Simulation summary

At the rev-vdW-DF2//r2SCAN+rVV10 level, 4H-polytype SiC(000-1) with a single H on each top C atom, after it has adsorbed 6.1 HCl per nm² (surface area of 0.98 nm² per cell) (remark: a rebuilt layer, which a real surface needn't reach; on the hexagonally stacked one of this polytype's two terraces; r2SCAN+rVV10 missed its lab check on level shifts) shows a shift of the vacuum level from the unmodified surface (against the potential deep in the slab) of 1.38 eV.
According to HISS, F on N's site near the interface of Al2O3 on GaN(0001) (0.4 Å into the GaN from interface 1, the Ga face, (0001), of GaN against Al2O3) (remark: one site in one model; a metastable level in HSE06; includes a wider rearrangement of the stack; the same calculation in HSE06 missed its lab check) has a transition level above valence band of GaN (+1/0) of 2.24 eV and a transition level above valence band of GaN (-1/-2) of 3.52 eV.
At the ωB97M-V/SMD//B3LYP-D4 level, the fourth transition state for breaking the Si-O bond of Si(OSiH3)F2-OSiH3 by F⁻ in water, with Si(OSiH3)F2-OSiH3 as a cluster model of SiO2 (4 further explicit waters, etchant at 1 mol/L, associative path; at this point: Si-O breaks) shows a Si-O Wiberg bond order (bond to the leaving group) of 0.14, an intrinsic atomic orbital charge on the central Si of 1.96 e and an intrinsic atomic orbital charge on the leaving O of -0.88 e.
At the r2SCAN on HSE06 geometries level, N on O's site next to Ta on Zr's site in monoclinic ZrO2 in P21/c (charge +1, spin 1/2, on the O site with 3 Zr at a mean 2.09 Å, about C1 symmetry, nucleus: Zr with 6 O at 2.06 to 2.25 Å and 1 N at 2.18 Å, 2.18 Å from the atom with the most spin) (remark: not checked against measurements; this charge is never the stable one) shows a quadrupole coupling eQVzz/h of ⁹¹Zr of -24.5 MHz.
According to HSE06, Os on the Ti site (Os(Ti)) in rutile titania in P4_2/mnm, tetragonal (charge 0, spin 1, about D2h symmetry, nucleus: Ti with 6 O at 1.91 to 2.00 Å, 3.59 Å from the atom with the most spin, mean of 4 alike) (remark: not checked against measurements) has a quadrupole coupling eQVzz/h of ⁴⁷Ti of -18.8 MHz and a field-gradient asymmetry η of 0.31.
At the optB88-vdW on rev-vdW-DF2 geometries level, an ordered monolayer of the phosphonic acid C18H39O3P (R-PO(OH)2 → RPO3* + H2, R = octadecyl) on adsorbate-free Ir(111) surface (Γ = 4.49 molecules nm⁻², 2/cell) (remark: not checked against measurements; noisy by about 0.05 eV) shows a work function of the uncoated surface of 5.77 eV.
According to HISS, interstitial H near the Ge(001)/SiO2 interface (within amorphous SiO2, 5.6 Å off interface 2, attached to 1 O in charge state q = +1, to 1 Si in charge state q = -1) (remark: one site in one model; its depth differs with its charge; the same calculation in HSE06 missed its lab check) has an effective correlation energy U (charge 0) of -1.91 eV.
At the LDA level, Sn-doped Sr5Ti4O13 (Ruddlesden-Popper phase, 2 Ti replaced per 2 formula units) (lowest arrangement found, stress-free, space group Cc, the ideal Ruddlesden-Popper cell's axes a ≤ b) (remark: the same calculation in r2SCAN+rVV10 missed its lab check; functionals disagree on whether it's polar; the cell is polar, so this may be a frozen ferroelectric's response) shows a soft-mode frequency along a of 85 cm-1, a soft-mode frequency along b of 85 cm-1, a soft-mode frequency along c of 239 cm-1, a soft-mode share of the ionic permittivity along a of 0.11, a soft-mode share of the ionic permittivity along b of 0.11 and a soft-mode share of the ionic permittivity along c of 0.19.
According to HSE06 on r2SCAN geometries, a Zn atom (bonded to 5 O; 3.01 Å from the defect) at interstitial H (charge -1; as a hydroxyl; nearest metals Ga at 2.4 Å, Ga at 2.5 Å, Ga at 2.6 Å, Ga at 2.8 Å and Zn at 3.0 Å) in Ga-Zn-O in the amorphous phase (Ga:Zn at. ratio 2:1) (remark: such values missed their lab check; a learned potential made the glass; metals trap two of the electrons; includes a lasting rearrangement of the glass) has a quadrupole coupling C_Q of ⁶⁷Zn of 14.5 MHz.
At the r2SCAN level, V_O defect in the interface region of a-HfO2 on a-Al2O3 (at a depth of 5.5 Å in amorphous HfO2 from interface 1, 3-fold coordinated by Hf) (remark: one site in one model; a metastable level in HSE06; the glass itself may hold the carrier; not converged with the cell's size; a lower structure may be missing; the same calculation in HSE06 missed its lab check) shows a transition level above valence band of amorphous HfO2 (+2/+1) of 3.79 eV.
According to r2SCAN, Ru in P63/mmc (in tension along [2-1-13], other stresses relaxed) (remark: past the first instability in r2SCAN) has a true tensile stress (at 7.5% tensile strain) of 28.6 GPa, a true tensile stress (at 8.8% tensile strain) of 30.6 GPa, a true tensile stress (at 10% tensile strain) of 31.9 GPa, a true tensile stress (at 11.1% tensile strain) of 32.1 GPa, a true tensile stress (at 12.5% tensile strain) of 31.6 GPa and a true tensile stress (at 15% tensile strain) of 25.7 GPa.
According to HSE06, an N vacancy near the Si3N4/polar-Al0.25Ga0.75N interfaces (Al0.25Ga0.75N (000-1) N-face against Si3N4, interface 2, 5.9 Å into Al0.25Ga0.75N, site bonded to 2 Al + 2 Ga) (remark: one site in one model; shallow levels aren't counted) has a stable charge with the Fermi level at the VBM of Al0.25Ga0.75N of 1 e and a stable charge with the Fermi level at the CBM of Al0.25Ga0.75N of -1 e.